{"compound": "Rb3TaS2Se2", "space_group": "Fmm2", "method": "EV93", "average high-frequency dielectric constant": 3.476, "mean long-wavelength refractive index": 1.864}